DFT results

Task: estimate the r²SCAN+rVV10 result for a surface O atom (bonded to 5 Mg, and to C of the adsorbate; 0.1 Å above the adsorbate-free surface's top heavy atom) beside intact adsorbed CF2 on bare MgO(100) surface (surface concentration Γ = 0.71 nm⁻²) (remark: at best metastable, as a reacted form is lower).
Answer: shortest bond length O-Mg 2.09 Å, longest bond length O-Mg 2.42 Å and bond length O-C (to the adsorbate) 1.40 Å